DFT results

compound & symmetry & system & theory & work function [eV] \\
\hline
Zr$_2$Mg(0001) surface & R-3m & terminated by Zr over Zr & r2SCAN meta-GGA & 4.22 \\
cubic perovskite PdEuH$_3$(110) surface & - & terminated by a half-occupied layer of H over EuPdH & r2SCAN meta-GGA & 3.36 \\
CuPtRhMg$_3$Y$_3$(0001) surface & P-6 & terminated by Y$_3$Cu over Mg$_3$RhPt & r2SCAN meta-GGA & 3.08 \\
RhMgDy$_4$(111) surface & F-43m & terminated by 3 Dy over Mg$_3$Rh & r2SCAN meta-GGA & 3.41 \\
MgAg2Ga & Fm-3m & (100) surface, ending in MgGa over 2 Ag & r2SCAN meta-GGA & 3.71 \\
Ni$_2$ZnO$_4$(101) surface & I4$_1$/a & terminated by Zn over 2 O & r2SCAN meta-GGA & 6.09 \\
Ca$_{19}$Sr(001) surface & P4/mmm & terminated by 2 Ca over SrCa & r2SCAN meta-GGA & 2.76 \\
Nb$_6$Sr$_7$O$_{21}$(01-12) surface & R-3 & terminated by a half-occupied layer of O over SrO & r2SCAN meta-GGA & 2.30 \\